First-principles data

Q: What does MACE-MPA-0 (machine-learned potential) give for orthorhombic Ba3Ti2SnO9 in Cmmm?
A: The lowest optical phonon at the zone centre (negative if imaginary) is -267.4 cm⁻¹.

Task: estimate the rev-vdW-DF2 result for ZnCu2SnO5 in P3m1.
Answer: net moment 0.1 μB/atom

Q: What does PBE give for ZrPdSi2 in P4/mmm?
A: The density of states within about 0.2 eV of the Fermi level is 0.466 states/eV per atom and the mean Fermi velocity is 5.311 10⁵ m/s.

Task: estimate the PBEsol result for orthorhombic Mn2FePtNi12 in Pmmm (-2% isotropic strain within the (010) plane).
Answer: spin polarisation near the Fermi level -23.15 %, largest spin moment on one atom 3.135 μB and mean in-plane stress, positive in tension -6.098 GPa

Q: What does PBEsol give for orthorhombic Zr2WVO8 in Cmmm (-0.5% isotropic strain within the (001) plane)?
A: The density of states within about 0.4 eV of the Fermi level is 0.471 states/eV per atom, the spin polarisation near the Fermi level is 69.15 %, the largest spin moment on one atom is 1.654 μB, the energy relative to the unstrained cell is 0.554 meV/atom and the mean in-plane stress, positive in tension is -0.907 GPa.

Q: What does PBE+D3(BJ) give for rhombohedral WMoS4 in R3m?
A: The mean electron mass is 0.61 m_e.

Task: estimate the PBE result for tetragonal Hg2SeS in P-4m2 (-1.2% isotropic strain within the (100) plane) (remark: without LO-TO splitting).
Answer: top optical phonon 214 cm-1

Task: estimate the PBEsol result for β-lead fluoride (-1.5% isotropic strain within the (111) plane).
Answer: lowest optical phonon at the zone centre (negative if imaginary) 108.2 cm⁻¹, mean electronic relative permittivity 3.413, long-wavelength refractive index (mean over directions) 1.847 and birefringence (extraordinary less ordinary index) -0.005
As measured, unstrained PbF2 (CaF2 type, Fm-3m) has a refractive index of 1.767 (at 589 nm). As measured, unstrained PbF2 (fluorite, Fm-3m) has an electronic permittivity of 2.9 (approximate value).